DFT results

cupric nitrate(110) [I4₁/a] | r²SCAN+U+rVV10 | E_surf 0.1 J/m²
silver hydrogen fluoride(001) [I4/mcm] | DFT-r2SCAN | E_surf 0.3 J/m²
YKTe₂(101̄4) [R3̄m] | r²SCAN+rVV10 | E_surf 0.4 J/m²
LaCu3 [Cmcm], (010) surface | r²SCAN+rVV10 | E_surf 0.8 J/m²
InCdCl₃(102) [Pnma] | r²SCAN+rVV10 | E_surf 0.2 J/m²
potassium beryllium fluoroborate(0001) [R32], differently terminated | DFT-r2SCAN (remark: may be polar) | E_surf 1.8 J/m²
Mg3Zn5Pt4O16 [P2], (100) surface | DFT-r2SCAN | E_surf 2.0 J/m²
Bi₃Zr₂Lu₃(0001) [P6₃/mcm] | r²SCAN+rVV10 | E_surf 1.4 J/m²
Bi₂CaO₄(100) [P4₂/mbc] | DFT-r2SCAN | E_surf 0.6 J/m²
Li2HoYTe4 [P2/m], (31-1) surface | r²SCAN+rVV10 | E_surf 0.5 J/m²
Cu2SiSe3 [Imm2], (112) surface | DFT-r2SCAN | E_surf 0.4 J/m²
pentavanadium octasulfide(101̄1) [P3m1] | DFT-r2SCAN | E_surf 0.5 J/m²
NdThCN [P4/nmm], (110) surface | DFT-r2SCAN | E_surf 0.8 J/m²
MgSrS₂(101̄4) [R3̄m] | r²SCAN+rVV10 | E_surf 0.5 J/m²
Cu₂NaKTeS(001) [Pmmn] | DFT-r2SCAN | E_surf 0.1 J/m²
Sc6GeS3 [P21/m], (20-1) surface | r²SCAN+rVV10 | E_surf 1.1 J/m²
GaCuSr(401) [P2₁3] | DFT-r2SCAN | E_surf 0.9 J/m²
WAlGe [Fdd2], (113) surface | DFT-r2SCAN | E_surf 1.9 J/m²
ruthenium oxide(111) [Pa3̄] | DFT-r2SCAN | E_surf 1.5 J/m²
ZnLa₃SrLiSb₂O₁₂(101) [P1] | DFT-r2SCAN | E_surf 1.2 J/m²
Nb₇S₁₂F(001) [Cm] | r²SCAN+rVV10 | E_surf 0.1 J/m²
ZnCd₃Te₂Se₂(010) [Pmn2₁] | r²SCAN+rVV10 | E_surf 0.4 J/m²
Ni₄ZnO₅(312̄) [C2/m] | r²SCAN+U | E_surf 1.1 J/m²
Pd₂Rh₂Zr(010) [Cmmm] | DFT-r2SCAN | E_surf 1.5 J/m²